Computed values

1. 4H-SiC (space group P63mc), magnesium-oxygen pair (Mg_Si–O_i), charge-state-specific ground-state geometry: r²SCAN (remark: not checked against measurements) defect relaxation volume for q = 0 16.0 Å³, dE_f/dε for biaxial strain in the (001) plane, tension positive, q = 0 -337 meV/%, strain derivative of the defect formation energy for uniaxial stress along [100] (tensile strain positive), charge state 0, minimum over defect orientations -142 meV/%, strain derivative of the defect formation energy for uniaxial stress along [100] (tensile strain positive), charge state 0, maximum over defect orientations -122 meV/%
2. HfO2 (space group Pca21), magnesium-zirconium pair (Mg_Hf–Zr_Hf), charge-state-specific ground-state geometry: HSE (remark: not checked against measurements) defect relaxation volume in charge state -2 at EF = E_VBM 2.8 Å³, V_rel (q = -2, EF = CBM) 0.0 Å³, dΔE_f/dε for (001) in-plane biaxial strain (positive in tension), q = -2, εF = 0 at the VBM -30 meV/%, strain coefficient of the formation energy for uniaxial stress along [100], tension positive, charge state q = -2, EF = VBM 26 meV/%
3. Si, platinum-hydrogen pair (Pt_Si–H_i), charge-state-specific ground-state geometry: DD-r²SCAN defect relaxation volume in charge state +1 at EF = E_VBM 1.1 Å³, V_rel (q = +1, EF = CBM) -1.6 Å³, minimum dE_f/dε over defect orientations for biaxial tensile strain in the (001) plane, q = +1, EF at the VBM -88 meV/%, max. slope of formation energy vs. (001) biaxial tensile strain across orientational variants of the defect, q = +1, EF = VBM 31 meV/%, strain sensitivity of the defect formation energy under [110] uniaxial tensile stress, signed minimum over orientations (q = +1, Fermi level at VBM) -112 meV/%, max. dE_f/dε over orientations (uniaxial stress ∥ [110], tensile ε > 0, q = +1, EF = E_VBM) 30 meV/%
4. θ-Al2O3, tantalum at an interstitial site (Ta_i), most stable configuration on the diffusion path: DD-r²SCAN (remark: a rival form or path lies close; not checked against measurements) defect relaxation volume in charge state +2 at EF = E_VBM 22.8 Å³, V_rel (q = +2, EF = CBM) 37.3 Å³
5. GaN, cadmium-beryllium pair (Cd_Ga–Be_i), charge-state-specific ground-state geometry: HSE (remark: not checked against measurements) defect relaxation volume in charge state +1 at EF = E_VBM 14.3 Å³, V_rel (q = +1, EF = CBM) 20.4 Å³, dΔE_f/dε for (001) in-plane biaxial strain (positive in tension), q = +1, εF = 0 at the VBM -247 meV/%, strain sensitivity of the defect formation energy under [100] uniaxial tensile stress, signed minimum over orientations (q = +1, Fermi level at VBM) -95 meV/%, max. dE_f/dε over orientations (uniaxial stress ∥ [100], tensile ε > 0, q = +1, EF = E_VBM) -62 meV/%
6. ordered Hf0.5Zr0.5O2 (space group Pc), tantalum-hydrogen pair (Ta_Hf–H_i), ordered alloy, lowest-energy configuration for each charge state: r²SCAN (remark: not checked against measurements) defect relaxation volume in charge state -2 at EF = E_VBM 4.6 Å³, V_rel (q = -2, EF = CBM) 0.5 Å³, dΔE_f/dε for (001) in-plane biaxial strain (positive in tension), q = -2, εF = 0 at the VBM -20 meV/%, strain coefficient of the formation energy for uniaxial stress along [100], tension positive, charge state q = -2, EF = VBM 42 meV/%
7. β-Ga2O3, indium-oxygen pair (In_Ga–O_i), charge-state-specific ground-state geometry: DD-r²SCAN (remark: the pair may not be bound; not checked against measurements) defect relaxation volume in charge state +1 at EF = E_VBM 16.2 Å³, V_rel (q = +1, EF = CBM) 23.4 Å³